Computed values

When a neutral Se vacancy in VNi3Se4 (vanadium nickel selenide) (space group P-43m, cubic) (32-atom supercell) is calculated with r2SCAN+rVV10, the density of electronic states g(E) within roughly 0.4 eV on either side of the Fermi level is 0.756 states/eV per atom.
When a neutral C-on-N antisite in Rb2HgC4N4 (space group I41/amd) (44-atom cell, from the pure elements) is calculated with MACE-MPA-0 (machine-learned potential), the defect formation enthalpy ΔH_f is 3.2 eV.